Calculated properties

* hafnium dioxide (HfO2) [#29], complex of a hafnium monovacancy and an oxygen monovacancy: PBE0 (remark: the host may rearrange around v_Hf–v_O(+1); the host may rearrange around v_Hf–v_O(0)) (+1/0) CTL above the VBM 1.82 eV
* alpha-beryllia, complex of an oxygen monovacancy and hydrogen in an interstitial position: r²SCAN (-1/-3) CTL above the VBM 7.66 eV
* terbium orthophosphate (TbPO4) [#141], terbium monovacancy: HSE (remark: 4f levels left out) (-2/-3) CTL above the VBM 1.74 eV, (-2/-3) CTL below the CBM 6.14 eV
* walstromite (BaCa2Si3O9), cobalt substituting for calcium, 2i position, fractional coordinates 0.27, 0.22, 0.49: HSE (+1/0) CTL above the VBM 1.19 eV, (+1/0) CTL below the CBM 5.32 eV, (0/-1) CTL above the VBM 5.12 eV, (0/-1) CTL below the CBM 1.40 eV
* SrTaF7 [#11], lanthanum substituting for strontium: HSE (remark: further charges may be stable) (+1/0) CTL above the VBM 7.11 eV, (+1/0) CTL below the CBM 0.73 eV
* wurtzite gallium(III) nitride, complex of phosphorus substituting for nitrogen and interstitial gallium: HSE (+3/+1) CTL above the VBM 1.97 eV, (+3/+1) CTL below the CBM 1.22 eV
* LiNbO3-type MgTiO3 [R3c], N on O's site: HSE (+3/+2) CTL above the VBM 1.70 eV, (+3/+2) CTL below the CBM 3.41 eV
* Si2(CN2)N2 [#41], interstitial nitrogen: DD-RSH-CAM (+1/0) CTL above the VBM 2.71 eV, (+1/0) CTL below the CBM 4.75 eV, (0/-1) CTL above the VBM 3.36 eV, (0/-1) CTL below the CBM 4.11 eV, (-1/-2) CTL above the VBM 4.46 eV, (-1/-2) CTL below the CBM 3.01 eV